First-principles data

| formula | space group | theory | result |
|---|---|---|---|
| Sn2TiAs4 | C2/m | r2SCAN+rVV10 | mass density 6.31 g/cm³; energy relative to competing phases 53 meV atom⁻¹; cohesive energy 3.76 eV per atom; N(EF) 0.41 per eV per atom |
| MnSrN2 | P4/nmm | DFT (r2SCAN) | volume 13 Å³ per atom |